compound & space group & case & functional & electron affinity χ [eV] \\
\hline
KInTe2 & I4/mcm & (101) surface, 5.7 Å film & AM05 & 2.4 \\
SnSe$_2$ & - & neutral missing Sn atom in a sheet, in-plane strain ε$_{xx}$ = ε$_{yy}$ = +0.5%, 36 atoms per cell & PBEsol & 5.3 \\